{"compound": "orthorhombic CoSO4", "space_group": "Pnma, No. 62", "system": "(100) surface, terminated by O over S and 3 O, from the bulk band edges", "method": "hybrid DFT (HSE06)", "ionization potential [eV]": 10.4}
{"compound": "monoclinic Zn4V2O9", "space_group": "P21, No. 4", "system": "Zn vacancy, at (0.26, 0.38, 0.74), Wyckoff 2a", "method": "hybrid DFT (HSE06)", "remark": "further charges may be stable", "transition level above valence band (+2/0) [eV]": 0.73, "transition level below conduction band (+2/0) [eV]": 3.26, "transition level above valence band (0/-2) [eV]": 1.17, "transition level below conduction band (0/-2) [eV]": 2.83}
{"compound": "brannerite-type ZnV2O6", "system": "O self-interstitial", "method": "r2SCAN with HSE06 band edges", "unpaired electrons (charge +4)": 0.00, "unpaired electrons (charge +3)": 1, "unpaired electrons (charge +2)": 0.00, "unpaired electrons (charge +1)": 1, "unpaired electrons (charge 0)": 0.00, "unpaired electrons (charge -2)": 0.00}
{"compound": "hexagonal La2O3", "space_group": "P-3m1, No. 164", "system": "H-Sr pair (H_i–Sr_La)", "method": "DFT (r2SCAN)", "metastable transition level above valence band (0/-1) [eV]": 4.19, "metastable transition level above valence band (-1/-2) [eV]": 1.28}
{"compound": "tetragonal DyMn12", "space_group": "I-4m2, No. 119", "system": "(101) surface, terminated by half a layer of Mn over DyMn2", "method": "DFT (r2SCAN)", "work function [eV]": 3.8}
{"compound": "hexagonal SrSnSi3O9", "space_group": "P-6c2, No. 188", "system": "O vacancy, Wyckoff position 6k (0.42, 0.29, 0.25)", "method": "hybrid DFT (HSE06)", "remark": "further charges may be stable", "transition level above valence band (+2/0) [eV]": 2.59, "transition level below conduction band (+2/0) [eV]": 3.14}
{"compound": "triclinic C14H28CoN2O12", "space_group": "P-1, No. 2", "system": "(101) surface, terminated by H (out of 3 H) over H (out of C2H), O (out of C2O), H3O2 (out of H5NO2) and HO, from the bulk band edges", "method": "r2SCAN+U+rVV10", "electron affinity [eV]": 3.9}
{"compound": "stannite Cu2BeSnS4", "system": "Sb substitutional on Sn", "method": "r2SCAN with HSE06 band edges", "transition level above valence band (+1/0) [eV]": 0.44, "transition level below conduction band (+1/0) [eV]": 0.71, "transition level above valence band (0/-1) [eV]": 0.87, "transition level below conduction band (0/-1) [eV]": 0.29}
{"compound": "orthorhombic Cs(NH3)NH2", "space_group": "Pnma, No. 62", "system": "Ca substitutional on Cs", "method": "r2SCAN with HSE06 band edges", "unpaired electrons (charge +1)": 0.00, "unpaired electrons (charge 0)": 1}
{"compound": "monoclinic CuAlTeSe", "space_group": "Cc, No. 9", "system": "F substitutional on Te, growth conditions giving the lowest defect formation energy", "method": "r2SCAN with HSE06 band edges", "remark": "further charges may be stable", "formation energy with Fermi level at valence band top (charge +1) [eV]": 1.40, "formation energy with Fermi level at valence band top (charge -1) [eV]": 4.19}
{"compound": "monoclinic InSbO4", "space_group": "P21/c, No. 14", "system": "In vacancy", "method": "r2SCAN with HSE06 band edges", "zero phonon line (hole capture at charge -1) [eV]": 1.43, "relaxation energy (hole capture at charge -1) [eV]": 0.74, "mean phonon energy (hole capture at charge -1) [meV]": 17, "lower bound on the Huang Rhys factor (hole capture at charge -1)": 44.3, "classical barrier to nonradiative capture (hole capture at charge -1) [eV]": 0.16, "emission peak if radiative (hole capture at charge -1) [eV]": 0.69}
{"compound": "monoclinic C21H14NOP", "space_group": "P21, No. 4", "method": "r2SCAN+rVV10", "energy of formation [eV per atom]": 0.0}